Calculated properties

Within r2SCAN meta-GGA, BaPbP (P4/nmm) is found to have a density of 6.12 g/cm³, an energy above competing phases of 4 meV/atom, a cohesive energy of 3.60 eV/atom and a states at Fermi level of 0.35 per eV per atom.
The (110) surface of AlSb was studied in DD-RSH-CAM, as a correction to r2SCAN+rVV10, where its ionisation energy by DD-RSH-CAM equals 5.22 eV and its electron affinity by DD-RSH-CAM equals 3.41 eV. In experiments on it, the ionisation energy is 5.15 eV (single crystal, (110) face, photoelectric threshold) and the electron affinity is 3.65 eV (single crystal, (110) face, photoelectric threshold minus gap).
The neutral O vacancy in Ba2MnB6O12 (R-3) (O-rich chemical potentials) was studied in r2SCAN meta-GGA, where its defect formation energy equals 5.88 eV.
Within r2SCAN meta-GGA, Ti6SiN4 (Cmcm) is found to have a density of 5.05 g/cm³, an energy above competing phases of 35 meV/atom, a cohesive energy of 6.33 eV/atom and a states at Fermi level of 0.54 per eV per atom.
Zn incorporated on the Ga sublattice in GaGeO3 (P-31m) was studied in the study of a defect (r2SCAN, against HSE06's band edges, with one trapped carrier's self-interaction removed), where its defect's formation energy in mid-gap, under the growth that favours it equals 1.82 eV.
Within r2SCAN+rVV10, the neutral Te vacancy in LiGeTe2 (P-1) (Te-rich chemical potentials) is found to have a defect formation energy of 0.59 eV.
Mg3Nb2O8 (C2/m) was studied in HSE06 hybrid DFT, where its theoretical least direct gap equals 6.07 eV and its theoretical band gap with spin-orbit coupling equals 5.91 eV.
RuCuGa2 (I4/mmm) was studied in r2SCAN meta-GGA, where its volume equals 13.3 Å³/atom.
Within r2SCAN meta-GGA, the (01-18) surface of Sc4SbS3 (R-3m) (remark: on (01−18), N next to Sc, H to Sb and Sc) is found to have a barrier to splitting gaseous NH3 in r2SCAN of 0.64 eV, a barrier to splitting adsorbed NH3 in r2SCAN of 1.62 eV and a transition-state energy for splitting NH3 in r2SCAN of 0.637 eV.
Within r2SCAN meta-GGA, the (0001) surface of Sc5Ge3 (P63/mcm) is found to have a surface energy of 1.36 J/m2.
Fe65Si63 (Pm-3m) (spin-unpolarized) was studied in r2SCAN meta-GGA, where its energy of formation equals -0.26 eV/atom.
InGa3Se4 (P63mc) was studied in r2SCAN+rVV10, where its shear modulus equals 18 GPa and its Young's modulus equals 46 GPa.
Within r2SCAN meta-GGA, Pu5Ru2Pt (I4/mcm) is found to have a bulk modulus of 88 GPa.
Within HSE06+D3, CaHgO2 (R-3m) is found to have a theoretical least direct gap of 4.21 eV, a theoretical band gap with spin-orbit coupling of 3.71 eV, a density of 6.75 g/cm³ and an energy above competing phases of -86 meV/atom.
The (101) surface of AgZn2AlSe4 (I-42m) (slab: large) was studied in the study of adsorption in HSE06+D4 (starting from r2SCAN's structures), where its adsorption energy of CO by HSE06+D4 equals -0.53 eV.
The (0001) surface of ordered Cs0.25K0.75 (P63/mmc) was studied in r2SCAN+rVV10, where its surface energy equals 0.12 J/m2.
ordered Sc0.25Ga0.75N (Cm) (bands: hse06, direction: fastest, kelvin: 300, field: 100, length: 50) was studied in ensemble Monte Carlo (on r2SCAN's valleys corrected by HSE06), where its mean velocity of electrons over their first 50 nm at 100 kV/cm equals 2.15 10⁷ cm/s and its electron mobility along the field by Monte Carlo equals 1700 cm²/(V s).
Within r2SCAN meta-GGA, MgZn7O8 (P3m1) is found to have a flatness of the equilibrium shape of 1, a share of the equilibrium shape on its main form of face of 42 % and a mean surface energy of the equilibrium shape of 1.34 J/m².
Sc2MnNi3 (P63/mmc) was studied in r2SCAN meta-GGA, where its net moment equals 0.59 μB/atom.
Within r2SCAN+rVV10, NiPdSb6 (C2/m) is found to have a net moment of 0.00 μB/atom.
Within r2SCAN+U, the (100) surface of CuCrTeO6 (P42nm) is found to have a surface energy of 0.82 J/m2.
Within r2SCAN meta-GGA, the (310) surface of Hf5TaGe4 (P4/m) is found to have a surface energy of 2.10 J/m2.
Pd5ZnS (P4/mmm) was studied in r2SCAN meta-GGA, where its volume equals 14.9 Å³/atom.
Within HSE06+D3, Ge3TeSe2 (Cmc21) is found to have an energy of formation of -0.19 eV/atom.